At the r²SCAN+rVV10 level, a shorted capacitor of polar (Pca21) Hf0.5Zr0.5O2 (111) between Rh(111) electrodes (6 cation planes thick, ordered alloy, fcc Rh strained to fit the film, abrupt single-domain model, polarization counted from cubic fluorite, polarized from bottom to top, with one O vacancy just above cation plane 4 from the bottom (by its place in the cubic fluorite), on a site that is threefold in the bulk, one per 45 Å², neutral cell, planes counted from the interface that the polarization points away from) (remark: not checked against measurements; the defect may be spread over several sites) shows a LDOS at EF (cation plane 1) of 0.073 per eV per cation, a LDOS at EF (cation plane 2) of 0.0035 per eV per cation, a LDOS at EF (cation plane 3) of 0.00017 per eV per cation, a LDOS at EF (cation plane 4) of 0.00023 per eV per cation, a LDOS at EF (cation plane 5) of 0.0051 per eV per cation and a LDOS at EF (cation plane 6) of 0.087 per eV per cation.
At the r²SCAN ΔSCF level, the Te-As pair (Te_As–As_Ga) in zinc-blende GaAs (space group F-43m) (charge +1, atom: Te with 3 Ga at 2.64 Å, part of the defect) (remark: such values missed their lab check, which had only other elements; one k-point can split like atoms by about 0.3 eV) shows a Te 3d core-level binding energy shift relative to substitutional Te on the As site in charge state +1 of -0.54 eV, an initial-state component of the Te 3d XPS chemical shift, referenced to tellurium substituting for arsenic in the +1 charge state of -0.59 eV and a core-hole screening contribution to the Te 3d binding-energy shift with respect to substitutional Te_As with charge +1 of 0.05 eV.
According to DFT-r2SCAN, an In atom (with a share of the trapped electrons; neighbours O at 2.12, 2.20 and 2.26 Å; nearest metal Ga at 2.88 Å; 1.81 Å from the defect) at an O vacancy (charge 0; the missing O was bonded to 2 In and 2 Ga; nearest metals In at 1.8 Å, Ga at 1.8 Å, In at 2.1 Å, Ga at 2.3 Å and Ga at 3.7 Å) in amorphous indium gallium oxide with an atomic In:Ga ratio of 2:1 (remark: not checked against measurements; a learned potential made the glass; with the core hole its sign may differ) has an initial-state chemical shift of the In 1s binding energy from its mean in the defect-free film of 0.23 eV and an In 1s BE shift (initial state only, same atom, defective minus pristine) of 0.67 eV.
According to HSE06 on r²SCAN geometries, InAlP2 (P-4m2) with 6.25% Se substitution for P (1.4×10²¹ cm⁻³) (ordered alloy supercell, periodic charge-neutral doping, pristine r2SCAN lattice constants, SOC not included) (remark: not checked against measurements) has an EC at 0.21 of ΓZ minus E_CBM (undoped host) of 0.135 eV, a shift on doping of the conduction valley located 0.21 of the way from Γ to Z relative to the conduction band minimum of -0.004 eV, a conduction valley energy at R relative to the CB edge, undoped host of 0.323 eV and a change on doping in the energy of the conduction valley at R relative to the band edge of -0.002 eV.
According to binary-encounter-Bethe (BEB) theory on G0W0 levels//ωB97X-D3(BJ), gaseous HfF(OH)3 (name: fluorotrihydroxohafnium) (remark: not checked against measurements) has a σ_max (total electron-impact ionization) of 11.5 Å² and an electron energy at the ionization cross section maximum of 94 eV.
At the DFT-r2SCAN level, vacancy-mediated Re diffusion in RuAl (space group Pm-3m) (initial configuration Re on Ru site plus V(Ru), ground-state pair has Re shifted to the Al site) (remark: not checked against measurements; the host rearranges differently round the pair and the lone vacancy) shows a vacancy–solute binding energy, positive for attraction of 0.34 eV.
At the harmonic transition-state theory on optB88-vdW//rev-vdW-DF2 level, the decomposition of surface-bound Ti(CH3)Cl3 to surface-bound Ti(CH2)Cl3 and H on Al-terminated Al3Ti(110) bearing an H precoverage of 17.1 per nm² (A = 1.4 nm²) (remark: the same calculation in rev-vdW-DF2 missed its lab check on clean surfaces' barriers; the search may have missed a lower arrangement of the layer; a lower path may have been missed; may be too fast, as any rise to the separated fragments isn't counted) shows a 200 °C forward rate constant, log10(k/s⁻¹) of 0.5, a 300 °C forward rate constant, log10(k/s⁻¹) of 2.6 and a 400 °C forward rate constant, log10(k/s⁻¹) of 4.0.
At the DFT-r2SCAN level, F on O's site next to N on O's site in rhombohedral LaAlO3 (space group R-3c) (charge 0) (remark: such values missed their lab check) shows an O 1s initial-state CLS (binding-energy scale, perfect-crystal reference) of one atom at a distance of 4.9 Å from the defect centre of 0.18 eV.
According to DFT-PBEsol, the band of the O-H stretch of weakly hydrogen-bonded OH bonded to Si (the higher in wavenumber of 2 such; one mode per cell) at the reacting site before the step O-H* + Ir(MeCp)(chd) → O-Ir(chd)* + MeCpH (chd = 1,3-cyclohexadiene) on α-cristobalite SiO2(101) with 4.9 single silanols per nm² (1.6 nm² cell) (remark: not checked against measurements; rough, from few k-points) has an absolute IR intensity A per cell (E ∥ surface, both directions summed) of 400 km/mol.
At the rev-vdW-DF2 level, Al(C2H5)(acac) adsorbed on Al-terminated NiAl(100) (acac: acetylacetonate) (remark: this method missed its lab check) shows a formation energy taking Al(s), CH4(g), H2O(g) and H2(g) as the reference states of 1.85 eV.
At the LAK ΔSCF on r²SCAN geometries level, a Zn atom (with a share of the trapped electrons; neighbours O at 1.92, 1.94 and 2.01 Å; nearest metal Zn at 2.47 Å; 4.43 Å from the defect) at interstitial H (charge -1; as a hydroxyl; nearest metals Ga at 2.2 Å, Ga at 2.5 Å, Zn at 2.6 Å, Zn at 2.6 Å and Zn at 2.9 Å) in amorphous gallium zinc oxide with an atomic Ga:Zn ratio of 1:5 (remark: not checked against measurements; a learned potential made the glass; it may ionize in a larger cell; metals trap two of the electrons, and in HSE06 such forms are almost never as stable as charge +1; without the cell's charged background, about 0.2 eV higher per unit of positive charge) shows a Zn 2p chemical shift in binding energy, referenced to the average of all Zn sites in the defect-free film of -0.27 eV.
According to CCSD(T)//ωB97X-D3(BJ), the homogeneous gas reaction VOCl3 + HI → V(OH)Cl3I (addition route) (remark: not checked against measurements; its basis overbinds saddles with such heavy atoms, so the barrier is probably too low) has a ΔH‡(298 K) relative to separated reactants on the singlet surface of 110.0 kJ mol⁻¹.
According to ωB97M-V/C-PCM//B3LYP-D4, the Ge-Ge bond of the germanium cluster model Ge(GeH3)2(OH)-GeH3 undergoing oxidation by peroxyacetic acid plus HF in aqueous solution (microsolvated by 3 additional waters, 1 M etchant with its components preassociated, oxidation via a stepwise route) (remark: this method missed its lab check; the change with temperature is unreliable; probably too high, as this functional overestimates saddles with a long O-O bond; ωB97M-V's barriers for Ge and SiGe are far above those from measured etch rates) has a log₁₀(k_TST/s⁻¹) per bond (80 °C, [preassociated etchant] = 1 M) of -5.7.
At the RPBE//r²SCAN+rVV10 level, the reaction O(surface) + 1/2 S2(g) → S(surface) + 1/2 O2(g) on initially bare α-Al2O3(1-102), after replacing 0.8 O per nm² by S (cell area 1.22 nm²) (remark: not checked against measurements) shows a coverage-averaged reaction energy, 0 → this coverage of 2.21 eV.
According to r²SCAN on r²SCAN+rVV10 geometries, a surface O atom (bonded to Mo of the adsorbate; 1.0 Å above the adsorbate-free surface's top heavy atom) beside reacted MoF6 (split into F5MoO (with O from the slab, on Zn) and F (on Zn)) on fluorinated wurtzite ZnO(10-10), with 11.9 F per nm² (coverage 0.75 per nm²) (remark: the surface is metastable, as it has a lower form; other products may be lower; less sure, as electrons probably drifted into a level that the hole pulls down) has a Bader charge on O in the core-hole state, including the charge of the hole of -0.46 e.
According to r²SCAN+rVV10//rev-vdW-DF2, the decomposition of surface-bound HCHO to surface-bound CH2 and O on Mo(110) with 3.6 coadsorbed PF3 per nm² (A = 1.12 nm²) (remark: not checked against measurements) has a reaction energy E_rxn, non-interacting separate adsorbates of -1.55 eV.
According to optB88-vdW//rev-vdW-DF2, an Al/Cu-terminated η2-CuAl(001) slab (axes b < c < a) with adsorbed atomic O (A = 1.23 nm²) (remark: not checked against measurements; lies above a mixture of thinner and denser layers in rev-vdW-DF2) has a ΔEf per adsorbate at 2.4 nm^-2 vs. O2(g), mean of -4.01 eV.
At the DFT-HSE06 level, the W-C pair (W_Hf–C_O) in monoclinic HfO2 (space group P2_1/c) (lowest-energy structure taken separately for each charge) (remark: not checked against measurements) shows a relaxation volume for q = -2, EF at the VBM of 4.7 Å3 and a relaxation volume at charge -2, Fermi level at the bottom of the conduction band of 4.6 Å3.
According to DFT-r2SCAN, bulk GaN (P63mc) in which antimony occupies 6.25% of the nitrogen positions (impurity density 2.7×10²¹ cm⁻³) (regularly spaced neutral dopants, constrained to the pristine r2SCAN cell, no SO coupling) (remark: not checked against measurements) has a conduction-band velocity normalised to the undoped value, after correction for supercell folding, at the energy to which one electron per dopant would fill the band of 0.95, a fraction of spectral weight remaining in the unfolded conduction band at the one-electron-per-dopant filling level of 56 %, a Sb character of the CB (at EF for 1 e⁻ per dopant) of 0.7 % and a percentage contribution of the replaced atom to the undoped conduction band, at the level it would fill to if each dopant gave one electron of 4.1 %.
At the DFT-HSE06 level, Hf on the In site in InAl3As4 (space group P-43m) (alloy with ordered site occupancies) shows a closest hafnium–arsenic distance, charge state +1 of 2.59 Å, a hafnium displacement from the lattice site in the +1 charge state of 0.02 Å, a closest hafnium–arsenic distance, charge state 0 of 2.61 Å and a hafnium displacement from the lattice site in the 0 charge state of 0.01 Å.
According to TASK, interstitial H near the interface of SiO2 on the polar faces of GaN (1.5 Å into the amorphous SiO2 from interface 1, the Ga face, (0001), of GaN against SiO2, bonded to 1 O at charge +1, bonded to 1 Ga at charge -1) (remark: one site in one model; shallow levels aren't counted) has a lowest-energy charge state with the Fermi level at the GaN valence band edge of 1 e and a q (EF at GaN CBM) of -1 e.
According to r²SCAN+rVV10, O-covered Ag(111) at a coverage of 10.4 O atoms/nm², starting from the clean surface (cell area 0.86 nm²) (remark: a rebuilt layer, which a real surface needn't reach) has a pre-modification mean Bader charge of surface Ag that becomes bonded to 1 added O of 0.01 e, an average Bader charge on surface Ag atoms with 1 added O, after surface modification of 0.23 e, a ⟨d(Ag–Ag)⟩ of the intact back bonds before modification for surface Ag bonded to 1 of the added O atoms of 2.880 Å and a post-modification average Ag–Ag back-bond distance (unbroken bonds) at surface Ag sites with 1 added O of 2.893 Å.
At the DFT (LDA) level, a parallel bilayer of GaSe-type InTe sliding from AbbA BccB to AbbA CaaC stacking (sites lettered from the bottom, anions in capitals) (remark: not checked against measurements) shows a lattice constant (fixed at the monolayer value) of 4.236 Å, a change in the potential step ΔV = V(vacuum above) − V(vacuum below) of 112.3 mV, a switchable vertical polarization in 2D (half the absolute difference in areal dipole density between the two states) of 0.497 pC/m, an energy barrier to lateral sliding of the layers of 28.77 meV per unit cell, an energy barrier per unit area for interlayer sliding of 1.851 meV Å⁻² and a critical shear stress for interlayer sliding of 387 MPa.
At the HSE06+D3(BJ) level, an extra hydrogen atom in an interstitial position near the boundary between Al2O3 (amorphous) and MoS2 (monolayer) (5.7 Å into the amorphous Al2O3 from interface 2, bonded to 1 O at charge +1, bonded to 2 Al at charge -1, Fermi level at the VBM of monolayer MoS2, against H2 molecules) (remark: one site in one model; its depth differs with its charge; not checked against measurements) shows a ΔHf (q = +1) of -2.31 eV.